Calculated properties

With rev-vdW-DF2, we obtain for CaMgP2Te5Se (P1) a formation energy of -0.5 eV per atom.